Simulation summary

crystal, system, method, remark, "core-level Ir 4f7/2 binding energy (from the Fermi level, calibrated to one measured line) [eV]", core-level Ir 4f7/2 binding-energy shift (relative to the substrate's own line) [eV], initial-state part of the Ir 4f7/2 shift (relative to the substrate's own line) [eV], final-state (screening) part of the Ir 4f7/2 shift (relative to the substrate's own line) [eV]
(2×2)-O_fcc/Ir(111) at θ_O = 0.25, "surface Ir atom (bonded to 9 Ir, and to F of the adsorbate; 1.2 Å below the adsorbate-free surface's top heavy atom; one of 3 alike) beside reacted NF3 (split into NO (with O from the slab, with no bond to the surface) and 3 × F (on Ir)), adsorption density 0.98 nm⁻²", r2SCAN ΔSCF on r2SCAN+rVV10 geometries, "its lab check passed, but had no case like this; other products may be lower", 60.83, 0.02, 0.03, -0.01